DFT results

tellurantimony (antimony telluride), Ge at the Sb position by r2SCAN+rVV10 → Q<sub>Bader</sub>(Ge), q = -1 0.42 e
zinc blende cadmium sulfide (F-43m, no. 216), Ge at the S position by r²SCAN (remark: this charge state isn't settled) → Q<sub>Bader</sub>(Ge), q = +1 0.07 e
4H-silicon carbide, Ge at the Si position, on the 2b site with 4 C neighbours at a mean 1.89 Å by r²SCAN → Q<sub>Bader</sub>(Ge), q = 0 1.52 e
α-arsenic telluride, Ge at the As position, on the 4i site with 6 Te neighbours at a mean 2.87 Å by r2SCAN+rVV10 → Q<sub>Bader</sub>(Ge), q = +1 0.41 e, Q<sub>Bader</sub>(Ge), q = -1 0.44 e
rutile titanium dioxide (P4<sub>2</sub>/mnm, no. 136), Ge at the Ti position by r²SCAN → Q<sub>Bader</sub>(Ge), q = 0 2.59 e
FeSi-type ruthenium monosilicide, Ge at the Si position by r²SCAN → Q<sub>Bader</sub>(Ge), q = 0 0.32 e
2H-molybdenum diselenide, Ge at the Mo position by r2SCAN+rVV10 → Q<sub>Bader</sub>(Ge), q = +1 0.92 e, Q<sub>Bader</sub>(Ge), q = 0 0.94 e, Q<sub>Bader</sub>(Ge), q = -1 0.94 e, Q<sub>Bader</sub>(Ge), q = -2 0.94 e
GaAs (gallium arsenide), Ge at the Ga position by r²SCAN → Q<sub>Bader</sub>(Ge), q = +1 0.54 e
3R-molybdenum disulfide, Ge at the S position, on the 3a site with 3 Mo neighbours at a mean 2.40 Å by r2SCAN+rVV10 (remark: this charge state isn't settled) → Q<sub>Bader</sub>(Ge), q = 0 0.09 e
alpha-tin monoxide (P4/nmm, no. 129), Ge at the Sn position by r2SCAN+rVV10 → Q<sub>Bader</sub>(Ge), q = 0 1.26 e
AlSb (aluminum antimonide), Ge at the Al position by r2SCAN+rVV10 (remark: this charge state isn't settled) → Q<sub>Bader</sub>(Ge), q = +1 0.06 e, Q<sub>Bader</sub>(Ge), q = -1 0.07 e